Calculated properties

We ran SevenNet-0 (machine-learned potential) on Fe2NiZnN (P4/mmm) and found that its incompressibility is 171 GPa.
We ran PBEsol on Al1 N3 Sc4 (P63/mmc) and found that its incompressibility is 145 GPa.
When S4 Zr5 (I4/m) is calculated with PET-OMat-S (machine-learned potential), the incompressibility is 91 GPa.
We ran MACE-MPA-0+D3(BJ) (machine-learned potential) on Bi1 In3 Se6 (P21/m) and found that its incompressibility is 31 GPa.
When Al12 Co1 (Im-3) is calculated with PBEsol, the incompressibility is 94 GPa.
We ran PBEsol on pseudobrookite-type Sc2TiO5 and found that its incompressibility is 173 GPa.
When Al6 Cu1 Pt3 (P3m1) is calculated with PET-OMAD-S (machine-learned potential), the incompressibility is 136 GPa.
When Co3 Ni4 V1 (I4/mmm) is calculated with PBEsol, the incompressibility is 240 GPa.
When Ni4 Si4 Zr3 (Immm) is calculated with MACE-MPA-0 (machine-learned potential), the incompressibility is 168 GPa.
When La1 Y4 (R-3m) is calculated with MACE-MPA-0 (machine-learned potential), the incompressibility is 39 GPa.
We ran MACE-MPA-0 (machine-learned potential) on MgPdO3 (R-3) and found that its incompressibility is 146 GPa.
We ran HISS on Au1 Ca2 Cl1 O2 (R-3m) and found that its incompressibility is 66 GPa.
We ran PET-OMat-S (machine-learned potential) on Pb3 Se2 Sn1 Te2 (Cm) and found that its incompressibility is 34 GPa.
When Al1 Ta1 Ti1 (P63/mmc) is calculated with EAM (force field), the incompressibility is 113 GPa.
We ran MACE-MPA-0 (machine-learned potential) on Ir1 Ni2 Pd1 Si8 Ta4 (Cm) (remark: doubtful: it relaxed to a cell whose proportions differ from the given one's by over 8%) and found that its incompressibility is 148 GPa.
When Al1 Ge2 Sc3 Se2 (I4/mmm) is calculated with r²SCAN, the incompressibility is 81 GPa.